Within MS0, a (100) slab of Co2 In1 Nb2 [#127] (10.5-Å-thick slab) (remark: doubtful: it includes the strain energy of another functional's geometry) is found to have a surface energy σ of 2.32 J m⁻². A (110) slab of thortveitite-type dicobalt diphosphate (15.0-Å-thick slab) was studied in LDA+U (remark: doubtful: it includes the strain energy of another functional's geometry), where its surface energy σ equals 0.83 J m⁻². A (110) slab of La1 P1 Pt2 Sn1 [#129] (6.7-Å-thick slab) was studied in DFT-HSE06 (remark: doubtful: it includes the strain energy of another functional's geometry), where its surface energy σ equals 1.02 J m⁻². The (110) surface of Sc4FeGa [C2/c] (12.5 Å film) was studied in DFT-HSE06 (remark: doubtful: it includes the strain energy of another functional's geometry), where its surface energy σ equals 1.07 J m⁻². Within DFT-HSE06, a (001) slab of Ni2 Pd2 Zn3 [#166] (12.0-Å-thick slab) (remark: doubtful: it includes the strain energy of another functional's geometry) is found to have a surface energy σ of 1.60 J m⁻². A (100) slab of Fe2 Sn13 [#2] (13.6-Å-thick slab) was studied in N12 (remark: doubtful: it includes the strain energy of another functional's geometry), where its surface energy σ equals 0.38 J m⁻². A (11$\bar{2}$0) slab of Au3 Cu1 In2 Sn3 [#156] (6.9-Å-thick slab) was studied in PET-MAD-S 1.6 (machine-learned potential), where its surface energy σ equals 0.67 J m⁻². A (100) slab of ordered Cs$_{0.2}$Rb$_{0.8}$F [#12] (5.8-Å-thick slab) was studied in PET-MAD-S 1.6 (machine-learned potential), where its surface energy σ equals 0.54 J m⁻². Within DFT-HSE06, a (100) slab of F2 O1 Sb2 Sr2 Zr2 [#139] (4.3-Å-thick slab) (remark: doubtful: it includes the strain energy of another functional's geometry) is found to have a surface energy σ of 0.86 J m⁻². Within HISS, a (11$\bar{2}$0) slab of Al3 Cu1 Y2 [#156] (4.4-Å-thick slab) (remark: doubtful: it includes the strain energy of another functional's geometry) is found to have a surface energy σ of 1.43 J m⁻². The (11-20) surface of CoNiCu2 [R3m] (6.2 Å film) was studied in EAM (force field), where its surface energy σ equals 1.92 J m⁻². Within DFT-HSE06, the (110) surface of Ta3Ag2 [I4/mmm] (4.7 Å film) (remark: doubtful: it includes the strain energy of another functional's geometry) is found to have a surface energy σ of 1.88 J m⁻².